{"compound": "monoclinic ZrO2", "space_group": "P21/c", "system": "interstitial H next to interstitial H, charge 0, C1 symmetry, local vibrational mode: the 2nd highest of 4, a rattling of H2 mixed with its rotation, which is far from harmonic", "method": "r²SCAN", "ν_harm [cm^-1]": 1219, "harmonic frequency with both H atoms of the defect replaced by D [cm^-1]": 871}
{"compound": "Zr₇P₄", "space_group": "#12", "method": "rev-vdW-DF2", "maximum phonon frequency without LO-TO splitting [cm^-1]": 392, "ZPE [eV per atom]": 0.039, "phonon entropy at 298 K per mole of formula units [J/(mol K)]": 306.0}